When BaP (Pbca) is calculated with r²SCAN+rVV10, the barium 5p occupation number per atom is 6.0, the normalized first moment of the occupied Ba 5p projected density of states about the VBM is -13.47 eV, the phosphorus 3p occupation number per atom is 4.5 and the normalized first moment of the occupied P 3p projected density of states about the VBM is -2.09 eV.